Compound; Case; Functional; Remark; Sublimation entropy ΔS_sub at 298 K and 1 bar [J/(mol K)]
sublimation Zr2(acac)2(OiPr)6(s) → Zr2(acac)2(OiPr)6(g); molecular crystal, sp. gr. P-1, Z(primitive) = 1; rev-vdW-DF2; "this method missed its lab check on differences between like compounds; probably too high, as the crystal has no thermal expansion or disorder; the volume may be wrong, to judge by measurements"; 339